DFT results

[GGA-PBEsol] orthorhombic Os3Ti2LiSi3 in Amm2: mass per unit volume = 10.28 g/cm3, density of states at the Fermi level = 0.31 per eV per atom
[r²SCAN] Ca3AsN in Pnma: mass per unit volume = 3.26 g/cm3, E_hull (compound itself excluded from the hull) = -145 meV per atom, E_coh = 4.08 eV per atom
[r²SCAN+rVV10] orthorhombic Ag2RbAsS4 in I222: mass per unit volume = 4.35 g/cm3, E_hull (compound itself excluded from the hull) = -6 meV per atom, E_coh = 3.28 eV per atom
[r²SCAN] cubic boron arsenide in F-43m: mass per unit volume = 5.20 g/cm3, E_hull (compound itself excluded from the hull) = 19 meV per atom, E_coh = 4.63 eV per atom; vs observed: density = 5.22 g/cm³
[r²SCAN] hexagonal Rh6MgGe4 in P-6m2: mass per unit volume = 9.35 g/cm3, E_hull (compound itself excluded from the hull) = 2 meV per atom, E_coh = 5.10 eV per atom, density of states at the Fermi level = 0.38 per eV per atom
[r²SCAN] hexagonal Zn4NiLa in P-6m2: mass per unit volume = 7.50 g/cm3, E_coh = 2.76 eV per atom, density of states at the Fermi level = 0.54 per eV per atom
[r²SCAN] tetragonal PdZr in P4/nmm: mass per unit volume = 8.78 g/cm3, E_hull (compound itself excluded from the hull) = 69 meV per atom, E_coh = 5.51 eV per atom, density of states at the Fermi level = 0.67 per eV per atom
[r²SCAN] orthorhombic IrVGe in Pnma, no spin: mass per unit volume = 12.11 g/cm3, E_coh = 5.57 eV per atom, density of states at the Fermi level = 0.44 per eV per atom
[rev-vdW-DF2] Ag2MgF4 in I4/mmm: mass per unit volume = 5.55 g/cm3, E_hull (compound itself excluded from the hull) = 39 meV per atom
[r²SCAN] tetragonal Pt2KP in P4/nmm: mass per unit volume = 8.36 g/cm3, E_hull (compound itself excluded from the hull) = 152 meV per atom, E_coh = 4.43 eV per atom, density of states at the Fermi level = 0.26 per eV per atom
[r²SCAN] Na8BaO5 in P-3m1: mass per unit volume = 3.19 g/cm3, E_hull (compound itself excluded from the hull) = 2 meV per atom, E_coh = 3.33 eV per atom
[r²SCAN+rVV10] orthorhombic Pt3Sr2Ba in Cmcm: mass per unit volume = 9.23 g/cm3, E_hull (compound itself excluded from the hull) = 36 meV per atom, E_coh = 4.89 eV per atom, density of states at the Fermi level = 0.12 per eV per atom
[r²SCAN+rVV10] PbSb2O6-type SrSb2O6 in P-31m: mass per unit volume = 5.49 g/cm3, E_hull (compound itself excluded from the hull) = -86 meV per atom, E_coh = 4.87 eV per atom
[r²SCAN+rVV10] hexagonal HgTa2C in P63/mmc: mass per unit volume = 15.65 g/cm3, E_hull (compound itself excluded from the hull) = 108 meV per atom, E_coh = 6.71 eV per atom, density of states at the Fermi level = 0.30 per eV per atom
[r²SCAN] InIrV2O8 in C2/m: mass per unit volume = 5.77 g/cm3, E_hull (compound itself excluded from the hull) = 13 meV per atom, E_coh = 5.49 eV per atom
[r²SCAN] monoclinic Pb2S2O7 in Pm: mass per unit volume = 6.07 g/cm3, E_hull (compound itself excluded from the hull) = 72 meV per atom, E_coh = 4.33 eV per atom
[r²SCAN] tetragonal Sn3CoPr in I4mm: mass per unit volume = 7.85 g/cm3, E_hull (compound itself excluded from the hull) = 55 meV per atom, density of states at the Fermi level = 0.36 per eV per atom
[r²SCAN] Mg2Zr2Nb3B12 in R-3m: mass per unit volume = 5.44 g/cm3, E_hull (compound itself excluded from the hull) = 31 meV per atom, E_coh = 6.43 eV per atom, density of states at the Fermi level = 0.26 per eV per atom
[r²SCAN] cubic Lu2CaO4 in Fd-3m: mass per unit volume = 7.20 g/cm3, E_hull (compound itself excluded from the hull) = 36 meV per atom, E_coh = 6.80 eV per atom; vs observed: Lu2CaO4 (CaFe2O4 type, Pnma): density = 8.09 g/cm³ (single crystal, X-ray diffraction)
[r²SCAN] cubic ZnRuNa2H6 in Fm-3m: mass per unit volume = 4.06 g/cm3, E_coh = 2.58 eV per atom
[r²SCAN] cubic Rh7Mg4P6 in Im-3m: mass per unit volume = 6.89 g/cm3, E_hull (compound itself excluded from the hull) = -12 meV per atom, E_coh = 4.68 eV per atom, density of states at the Fermi level = 0.26 per eV per atom
[r²SCAN] Ba4Al2Hf2O11 in P63/mmc: mass per unit volume = 6.90 g/cm3, E_hull (compound itself excluded from the hull) = 46 meV per atom, E_coh = 6.53 eV per atom
[GGA-PBE] orthorhombic Bi3Ba2 in Immm: mass per unit volume = 7.53 g/cm3, E_hull (compound itself excluded from the hull) = -34 meV per atom, E_coh = 3.06 eV per atom, density of states at the Fermi level = 0.49 per eV per atom
[r²SCAN+U] cubic NiPb3F4 in P-43m: mass per unit volume = 8.54 g/cm3, E_hull (compound itself excluded from the hull) = 552 meV per atom, density of states at the Fermi level = 0.20 per eV per atom
[r²SCAN] trigonal LaNa in P-3m1: mass per unit volume = 3.60 g/cm3, E_coh = 2.47 eV per atom, density of states at the Fermi level = 0.78 per eV per atom
[r²SCAN+rVV10] tetragonal K2HfCl6 (potassium hexachlorohafnate) in I4/m: mass per unit volume = 3.23 g/cm3, E_hull (compound itself excluded from the hull) = -100 meV per atom, E_coh = 4.14 eV per atom
[r²SCAN] MgIrSn in F-43m: mass per unit volume = 9.18 g/cm3, E_hull (compound itself excluded from the hull) = 11 meV per atom, E_coh = 4.43 eV per atom, density of states at the Fermi level = 0.49 per eV per atom
[GGA-PBE] orthorhombic RhNb in Pmma: mass per unit volume = 10.19 g/cm3, E_hull (compound itself excluded from the hull) = 21 meV per atom, E_coh = 6.76 eV per atom, density of states at the Fermi level = 1.01 per eV per atom
[r²SCAN+rVV10] orthorhombic BaTiO3 (BTO) in Cmcm: mass per unit volume = 5.86 g/cm3, E_hull (compound itself excluded from the hull) = 95 meV per atom, E_coh = 6.53 eV per atom; vs observed: BaTiO3 (P4mm): density = 6.04 g/cm³
[r²SCAN] CuCd3 in P63/mmc: mass per unit volume = 9.08 g/cm3, E_hull (compound itself excluded from the hull) = 55 meV per atom, E_coh = 1.73 eV per atom, density of states at the Fermi level = 0.23 per eV per atom
[r²SCAN+rVV10] half-Heusler LiInGe in F-43m: mass per unit volume = 5.18 g/cm3, E_hull (compound itself excluded from the hull) = -86 meV per atom, E_coh = 3.09 eV per atom
[r²SCAN+rVV10] BiSnTe in P3m1: mass per unit volume = 7.54 g/cm3, E_coh = 3.01 eV per atom